First-principles data

Crystal; Space group; System; Method; Remark; Result; experimental value
Zr2NbN3; C2/c; -; PW91; doubtful: it includes the strain energy of another functional's geometry; formation energy from the elements -1.7 eV per atom; -
InAlO3; R32; -; SevenNet-l3i5 (machine-learned potential); -; K_0 189 GPa; -
ordered GeS0.4Se0.4Te0.2; R-3m; -; DFT-PBEsol; -; "cell parameter a 3.924 Å; lattice constant c 47.87 Å; density 5.564 g/cm³; avg. NN distance r_NN 2.751 Å"; -
Sc2YN3; C2/m; -; DFT-PBE; -; mean bond length between the Y site and its 6 nearest neighbours 2.380 Å; -
Pb2ZrSnO6; Pmm2; on the lattice of Pb2TiSnO6; DFT-PBE; -; "avg. NN distance r_NN 2.115 Å; mean bond length between the Zr site and its 5 nearest neighbours 2.036 Å"; -
GaTe; P63mc; -; PBEsol+D3(BJ); doubtful: it includes the strain energy of another functional's geometry; formation energy from the elements -0.2 eV per atom; GaTe (C2/m): formation enthalpy = -78.8 kJ/mol (298 K, calorimetry)
YSc2In2N5; R-3m; -; DFT-PBE; -; cell volume per atom 13 A^3/atom; -
ordered TiSi0.5Ge0.5; Pmmm; -; PET-OMat-S (machine-learned potential); without LO-TO splitting; top zone-centre optical mode 355 cm⁻¹; -
AlInGa6Sb6As2; Imm2; -0.8% uniaxial strain along [010]; DFT-PBE; -; "E(ε) − E(0) 0.389 meV atom⁻¹; uniaxial stress σ (positive in tension) -0.534 GPa"; -
TiAuCu2; P4/mmm; -; DFT-PBE; -; "near-Fermi-level density of states (DOS, window half-width ≈ 0.2 eV) 0.764 states/eV per atom; spin polarisation of the electronic states near the Fermi level 24.65 %; largest local magnetic moment (spin contribution) 0.315 μB"; -
Cd7Si; P4/mmm; -0.5% uniaxial strain along [001]; DFT-PBEsol; doubtful: the k-mesh, or the interpolation on it, may be too coarse; E(ε) − E(0) 0.160 meV atom⁻¹; -
HfZr2SiO8; P2/m; -; DFT-PBEsol; -; mean bond length between the Zr site and its 6 nearest neighbours 2.085 Å; -